undercoordinated Si atom with three C neighbours near the interface of 4H-SiC/SiO2 on the polar faces of the 4H-SiC, 0.8 Å into the 4H-SiC from interface 1, the Si face, (0001), of 4H-SiC against SiO2, total charge +1, reaction: Si-H → bare Si + H in a nearby bond by r2SCAN (remark: one path at one site in one model; a route with other bond changes is lower; an end point may not be fully relaxed; the same calculation in HSE06 missed its lab check) → energy of the transition state relative to the neutral passivated site alone and a hole at the valence edge of 4H-SiC 2.45 eV